First-principles data

[DFT-PBEsol] Cd1 Mg2 O4 Zn1 (I-42m), (001) biaxial strain, ε = +2.4%: lowest optical phonon at the zone centre (negative if imaginary) = 120.8 cm⁻¹, mean electronic relative permittivity = 4.238, long-wavelength refractive index (mean over directions) = 2.059
[SevenNet-l3i5 (machine-learned potential)] Al4 Au1 In1 Y1 (P4/mmm): energy of formation = -0.3 eV per atom